hexagonal C₂MoZr in P6̄m2
functional: PBEsol
remark: without LO-TO splitting
highest zone-center phonon frequency: 721 cm-1

CaMg2Sb2 in P-3m1
functional: PBEsol
remark: without LO-TO splitting
highest zone-center phonon frequency: 244 cm-1